CCSD(T)//ωB97X-D3(BJ) gives the process CH3CF3(g) + e⁻ → CF3CH2(g) + H⁺(g) + 2e⁻ (parent molecule: 1,1,1-trifluoroethane) a thermochemical threshold energy at 0 K of 18.10 eV.
B2GP-PLYP-D3(BJ)//ωB97X-D3(BJ) gives the gas-phase dissociative electron attachment e⁻ + PdCp(allyl) → Pd(allyl) + Cp⁻ (remark: not checked against measurements) a thermochemical threshold energy at 0 K of 1.63 eV.